With r2SCAN, we obtain for cubic Laves phase CaIr2 a fractional change in magnetic moment per fractional change in volume of 2.94 and an incompressibility K of 180 GPa.
Calculations on Ni6ZnGa in No. 123 with r2SCAN yield a CIE L* of 85, an a* (CIELAB colour) of -1, a color parameter b* of 5 and a CIELAB chroma C* of 5.
Calculations on Ge13Sb13Te32 in No. 1 with r²SCAN+rVV10 yield a Ge 4s projected DOS at the Fermi level (states/eV per Ge atom) of 0.014, a Ge 4p projected DOS at the Fermi level (states/eV per Ge atom) of 0.094, a Sb 5s projected DOS at the Fermi level (states/eV per Sb atom) of 0.010, a Sb 5p projected DOS at the Fermi level (states/eV per Sb atom) of 0.34, a Te 5s projected DOS at the Fermi level (states/eV per Te atom) of 0.019 and a Te 5p projected DOS at the Fermi level (states/eV per Te atom) of 0.068.
With r2SCAN, we obtain for YZnIn6 in No. 123 a per-atom electron population of the occupied Y(4d) states of 2.3, a band center ε_4d − EF of occupied Y states of -1.95 eV, a per-atom electron population of the occupied Zn(3d) states of 10, a band center ε_3d − EF of occupied Zn states of -7.39 eV, a per-atom electron population of the occupied In(5s) states of 1.2 and a band center ε_5s − EF of occupied In states of -5.06 eV.
Calculations on K3Tl2AgCl6 in C2/m with r²SCAN+rVV10 yield an average Bader volume per K atom of 21.0 Å^3, an average Bader volume per Tl atom of 31.6 Å^3, an average Bader volume per Ag atom of 21.6 Å^3 and an average Bader volume per Cl atom of 33.6 Å^3.
With r2SCAN, we obtain for Cs3Ag(PO4)2 in No. 12 a per-atom electron population of the occupied Cs(5p) states of 6.0, a DOS-weighted average of E − E_VBM over occupied Cs 5p states of -6.34 eV, a per-atom electron population of the occupied Ag(4d) states of 9.1, a DOS-weighted average of E − E_VBM over occupied Ag 4d states of -3.87 eV, a per-atom electron population of the occupied P(3p) states of 1.1 and a DOS-weighted average of E − E_VBM over occupied P 3p states of -4.43 eV.
Calculations on Ti2Zn17 in No. 166 with r2SCAN yield a net spin moment of 0.00 μB/atom.
Calculations on Mo3Rh2Pt2 in No. 2 with r2SCAN yield an average Bader volume per Mo atom of 13.3 Å^3, an average Bader volume per Rh atom of 14.9 Å^3 and an average Bader volume per Pt atom of 17.0 Å^3.
Calculations on Zr4N in Cmce with r2SCAN yield a C_abs/V of a small sphere in water (400–700 nm) of 16 μm²/μm³ and a C_abs/V of a small sphere in water (700–1350 nm) of 4.7 μm²/μm³.
With r²SCAN+U, we obtain for Ba2NiPtO6 in No. 164 a Ni quadrupolar coupling constant CQ (absolute value) of 15.8 MHz, a highest nuclear quadrupole resonance frequency of nickel of 7.92 MHz, a principal EFG component Vzz at the O site of -13.3 ×10²¹ V/m², a ηQ(O) of 0.15, an O quadrupolar coupling constant CQ (absolute value) of 8.26 MHz and a highest nuclear quadrupole resonance frequency of oxygen of 2.47 MHz.
Calculations on Sr5Cu2Zn in I4/mcm with r2SCAN yield a shortest Cu–Cu distance of 2.45 angstrom, a nearest-neighbour bond length d(Sr–Cu) of 3.25 angstrom and a nearest-neighbour bond length d(Sr–Zn) of 3.52 angstrom.
Calculations on Rb3Ag3MgCl8 in No. 166 with r²SCAN+rVV10 shifted to the HSE06 gap yield a real part of the refractive index at 589 nm with the electric field perpendicular to c of 1.74 and a nc(589 nm) of 1.72.
Calculations on Ba8CuAg2 in C2/m with r2SCAN yield a nearest-neighbour bond length d(Ba–Ag) of 3.40 angstrom and a nearest-neighbour bond length d(Ba–Cu) of 3.44 angstrom.
With r2SCAN, we obtain for La3Mg3AuTl2 in P-62m a N(EF) with SOC of 0.92 per eV per atom.
With r2SCAN, we obtain for Ag2Au2Sb in P4/mbm a C_abs/V of a small sphere in water (400–700 nm) of 16 μm²/μm³ and a C_abs/V of a small sphere in water (700–1350 nm) of 3.4 μm²/μm³.
With r²SCAN+rVV10, we obtain for SrAlSb in No. 62 a principal EFG component Vzz at the Sr site of 3.45 ×10²¹ V/m², a ηQ(Sr) of 0.15, a Sr quadrupolar coupling constant CQ (absolute value) of 25.5 MHz, a highest nuclear quadrupole resonance frequency of strontium of 4.24 MHz, a principal EFG component Vzz at the Al site of 2.68 ×10²¹ V/m² and a ηQ(Al) of 0.83.
Calculations on Rb4ZnSb2 in R-3m with r²SCAN+rVV10 yield a per-atom electron population of the occupied Sb(5p) states of 4.7 and a DOS-weighted average of E − E_VBM over occupied Sb 5p states of -0.73 eV.
Calculations on Ti2VSbN in No. 63 with r2SCAN yield a principal EFG component Vzz at the Ti site of 1.24 ×10²¹ V/m², a ηQ(Ti) of 0.20, a Ti quadrupolar coupling constant CQ (absolute value) of 7.43 MHz, a highest nuclear quadrupole resonance frequency of titanium of 1.59 MHz, a principal EFG component Vzz at the V site of -4.87 ×10²¹ V/m² and a ηQ(V) of 0.05.
With r2SCAN, we obtain for Ca8Pd2Sb in C2/m a spectral reflectance R(λ) at 450 nm of 38 %, a spectral reflectance R(λ) at 550 nm of 45 %, a spectral reflectance R(λ) at 633 nm of 58 % and a spectral reflectance R(λ) at 650 nm of 59 %.
Calculations on Y5MgS6 in No. 12 with r2SCAN yield a mean atomic volume of 20.6 Å³ per atom.
With r2SCAN, we obtain for Ta4GaP in No. 124 a heat of formation of -0.53 eV/atom.
With r2SCAN, we obtain for Zr6ZnGa in No. 123 an average Bader volume per Zr atom of 19.4 Å^3, an average Bader volume per Zn atom of 22.9 Å^3 and an average Bader volume per Ga atom of 24.8 Å^3.
Calculations on TlOsCl5 in No. 2 with r²SCAN+rVV10 yield an energy above the convex hull of 46 meV atom⁻¹, a cohesive energy (E_coh) of 3.34 eV/atom, a density of 5.51 g/cc and a formation energy with SOC of -0.821 eV/atom.
With HSE06, we obtain for CsKSn2Sb2 in P3m1 a computed lowest direct bandgap of 0.67 eV, a computed band gap including spin-orbit coupling of 0.52 eV and a computed smallest same-k valence-to-conduction gap with SOC of 0.59 eV.
With r2SCAN, we obtain for orthorhombic BaZn2As2 a principal EFG component Vzz at the Ba site of -4.59 ×10²¹ V/m², a ηQ(Ba) of 0.52, a Ba quadrupolar coupling constant CQ (absolute value) of 26.2 MHz and a highest nuclear quadrupole resonance frequency of barium of 13.7 MHz.
Calculations on Cu2ZnTeO6 in No. 15 with r2SCAN yield a B0 of 136 GPa.
With r²SCAN+rVV10, we obtain for CaPb2As2 in No. 166 an ε″ (interband, 0.5 eV) of 1.9, an ε″ (interband, 0.75 eV) of 2.2, an ε″ (interband, 1 eV) of 2.5, an ε″ (interband, 1.25 eV) of 3.5, an ε″ (interband, 1.5 eV) of 6.6 and an ε″ (interband, 2 eV) of 8.6.
With r²SCAN+U, we obtain for LiAgPuCl6 in P-31c an average Bader volume per Li atom of 3.7 Å^3, an average Bader volume per Ag atom of 19.7 Å^3, an average Bader volume per Pu atom of 18.1 Å^3 and an average Bader volume per Cl atom of 30.4 Å^3.
Calculations on C5H12N2S in C2/c with r²SCAN+rVV10 yield an energy above the convex hull of 147 meV atom⁻¹, a cohesive energy (E_coh) of 4.09 eV/atom and a density of 1.29 g/cc.
Calculations on Ti6C5O in No. 12 with r2SCAN yield a per-atom electron population of the occupied Ti(3d) states of 2.7, a band center ε_3d − EF of occupied Ti states of -3.64 eV, a per-atom electron population of the occupied C(2p) states of 3.4, a band center ε_2p − EF of occupied C states of -3.54 eV, a per-atom electron population of the occupied O(2p) states of 5.0 and a band center ε_2p − EF of occupied O states of -6.47 eV.
Calculations on GdLuS3 in No. 63 with r2SCAN yield an energy above the convex hull of 6 meV atom⁻¹, a cohesive energy (E_coh) of 5.79 eV/atom and a density of 6.39 g/cc.
Calculations on ScNiC in No. 131 with r2SCAN yield an ε″ (interband, 0.5 eV) of 19, an ε″ (interband, 0.75 eV) of 23, an ε″ (interband, 1 eV) of 14, an ε″ (interband, 1.25 eV) of 20, an ε″ (interband, 1.5 eV) of 17 and an ε″ (interband, 2 eV) of 13.